Simulation summary

pristine (110) facet of Ta, ordered monolayer of the alkyne C20H38 (R-C≡CH → RCC* + ½ H2, R = octadecyl), 5.21 molecules/nm², 2 per cell
functional: optB88-vdW on rev-vdW-DF2 geometries
remark: not checked against measurements
reaction energy per molecule relative to the uncoated surface and gas-phase molecules (negative = favorable): -5.76 eV

beta-gallia [C2/m, monoclinic], Al-for-Ga substitution next to a Fe-for-Ga substitution, charge +1, spin 2, on the Ga site with 6 O at a mean 2.00 Å and the Ga site with 6 O at a mean 2.00 Å, about C1 symmetry, nucleus: Ga with 4 O at 1.82 to 1.90 Å, 3.29 Å from the atom with the most spin
functional: PBEsol on HSE06 geometries
remark: the ground state is unsure; the isotropic part lacks core polarization
⁶⁹Ga isotropic hyperfine coupling: 7.54 MHz
b(⁶⁹Ga) (axial hf term, A∥ = a + 2b): 1.16 MHz

amorphous HfF4 model, ligand transfer F* + Al(C2H5)3 → C2H5* + AlF(C2H5)2, which hands C2H5 to a top Hf atom (originally bonded to 6 F), 1.39 nm² surface cell
functional: ωB97M-V//r2SCAN+rVV10
remark: not checked against measurements; one site of one small amorphous model
reactant adsorption energy before reaction (negative means binding): -1.45 eV
reaction energy ΔE = E(separated products) − E(separated reactants): 0.14 eV
reaction energy from the separated reactants to the adsorbed products, before desorption: -1.85 eV
desorption energy of the gaseous reaction product: 1.99 eV

reaction MoO2I2* + Al* → MoO2I* + AlI* on the Mo(111) surface
functional: r2SCAN+rVV10//rev-vdW-DF2
remark: the same calculation in rev-vdW-DF2 missed its lab check; a bond is so stretched that an adsorbate may be little more than its pieces; the barrier may be far too high, as the path may not begin at the reactant's lowest pose
activation barrier from reactants adsorbed at infinite separation: 1.16 eV

amorphous In-Zn-O with In:Zn = 2:1, O atom (neighbours Zn at 2.03 Å (which has 4 O), In at 2.14 Å (5 O), In at 2.25 Å (6 O), In at 2.29 Å (6 O); 2.67 Å from the defect) at an O vacancy (charge 0; the missing O was bonded to 3 In and 1 Zn; nearest metals In at 1.7 Å, In at 2.2 Å, Zn at 2.3 Å, In at 2.7 Å and Zn at 3.4 Å)
functional: r2SCAN
remark: not checked against measurements; a learned potential made the glass; it may ionize in a larger cell; with the core hole its sign may differ
initial-state O 1s core-level binding energy shift relative to the O average in the defect-free film: 0.29 eV
O 1s binding energy shift in the initial-state approximation, relative to the same atom without the defect: 0.32 eV

Nb [Im-3m], Ti-O pair (Ti on Nb's site and interstitial O), 108-site supercell, 1.95 Å apart, sharing 4 host neighbours, O beside 5 Nb
functional: RPBE on rescaled r2SCAN geometries
remark: not checked against measurements
binding energy (positive for attraction): 0.478 eV

zinc blende AlN with B on 16.7% of the cation sites and Gd on 16.7% of the cation sites, stress-free, one quasi-random Al32B8Gd8N48 cell
functional: r2SCAN+rVV10
Bader charge of Al (average): 2.48 e
Bader charge of Gd (average): 1.88 e
Bader charge of B (average): 2.21 e
Bader charge of N (average): -2.34 e

indium gallium zinc oxide [P2/m, monoclinic], Sn-for-Ga substitution next to a W-for-In substitution, with an ordered cation distribution, In sublattice site surrounded by 6 O at 2.19 Å on average, net spin moment 1 μB when the charge is +3 and 2 μB when it is +2
functional: HSE06 + one-dimensional multiphonon theory
remark: the same atoms are lower as another defect; the pair isn't bound at some charges; from an extrapolated curve; other routes probably dominate; such values missed their lab check badly, and real capture can be far faster
direct NMP electron capture cross section, 300 K, charge state +3: 6.1e-16 cm²
direct NMP electron capture cross section, 150 K, charge state +3: 1.2e-15 cm²
direct NMP electron capture cross section, 450 K, charge state +3: 4.1e-16 cm²
nonradiative electron capture coefficient at room temperature, direct multiphonon emission, for a center initially in charge state +3: 1.4e-08 cm³/s
activation energy of the electron capture cross-section near 300 K, charge state +3: -0.02 eV

Ru_Si at the coincidence-site interface between C54 TiSi2(001) and bilayer graphene, substituting on the most compressed Si site, one solute atom per 0.59 nm², matched at 1:4 surface cells, rotated by 0.1°, graphene strained by -2.8% and -3.4%, with a the shortest axis and c the longest
functional: r2SCAN+rVV10
remark: not checked against measurements; an idealized interface, with no sites tried inside the graphene
solute segregation energy, referenced to a substitutional site in bulk TiSi2 (negative values favour segregation): -0.87 eV

hydroxyl-terminated monoclinic ZrO2 (-111) (terminal OH: 2.3 nm⁻², bridging OH: 2.3 nm⁻², H2O: 2.3 nm⁻²), adsorbed product of the step O-H* + ZnEt2 → O-ZnEt* + C2H6, adsorption density 0.75 nm⁻²
functional: r2SCAN on r2SCAN+rVV10 geometries
remark: the product may have lower forms
vacuum level with the adsorbate relative to that of the adsorbate-free surface: 0.06 eV

V_O in amorphous Ga-Zn-O (Ga:Zn = 1:5 at. ratio), O site adjacent to 4 × Zn, average of 10 such sites
functional: HSE06
remark: a learned potential made the glass; not checked against measurements; the RPA puts such levels lower in energy
transition level (2+/0) below E_c: 0.27 eV
(+2/0) charge transition level below the conduction band minimum, after any downhill hop in each charge state: 0.08 eV

the aqueous cleavage of the Ge-O bond of Ge(OH)3-OGe(OH)3 (a cluster model of GeO2) by acid hydrolysis with H3O⁺, 6 further explicit waters, etchant at 1 mol/L, associative path
functional: LC-ωPBE-D3(BJ)/SMD//B3LYP-D4
remark: this method missed its lab check; the change with temperature is unreliable; probably too high, as the hydronium must stay beside the bond
log10 of the reaction rate per bond in 1/s from the Eyring equation at 80 °C with 1 M etchant: 3.6
log10 of the reaction rate per bond in 1/s from the Eyring equation at 160 °C with 1 M etchant: 3.0

an As dangling bond (backed by two Ga and one As) with Se in place of the As near the interface of Al2O3 on As-terminated GaAs(001), 1.2 Å into the GaAs from interface 2, the lower As-terminated (001) face of GaAs against Al2O3
functional: r2SCAN
remark: one site in one model; shallow levels aren't counted
stable charge state q at E_F = E_V (GaAs): 0.00 e
q (E_F at GaAs CBM): -2 e

a-In–Ga–Zn–O with cation ratio In:Ga:Zn = 1:1:4, In atom (with a share of the trapped electrons; neighbours O at 2.10, 2.17, 2.25 and 2.38 Å; nearest metal In at 2.81 Å; 2.42 Å from the defect) at an O vacancy holding one H (charge -1; as H on metal; the missing O was bonded to 1 In, 1 Ga and 2 Zn; nearest metals Ga at 1.9 Å, Zn at 2.1 Å, In at 2.4 Å, Zn at 2.6 Å and In at 3.3 Å)
functional: r2SCAN
remark: a learned potential made the glass; it may ionize in a larger cell; metals trap two of the electrons, and in HSE06 such forms are almost never as stable as charge +1
Δn_s in the atomic sphere relative to the same atom without the defect: 0.19

Ca interstitial in a-La2O3, net charge +2, mean of the cells
functional: r2SCAN+rVV10 on r2SCAN geometries
remark: not checked against measurements; a learned potential made the glass; a lower path may be missing
energy barrier to migrate 10 Å from the most stable site: 4.53 eV

zirconium mononitride [Fm-3m, cubic], under uniaxial strain perpendicular to (110), in-plane lattice parameters fixed
functional: PBEsol
true tensile stress σ at ε = 1.2%: 5.42 GPa
true tensile stress σ at ε = 3%: 12.8 GPa
true tensile stress σ at ε = 6%: 23.3 GPa
true tensile stress σ at ε = 9%: 31.6 GPa
true tensile stress σ at ε = 12%: 38.1 GPa
true tensile stress σ at ε = 15%: 42.9 GPa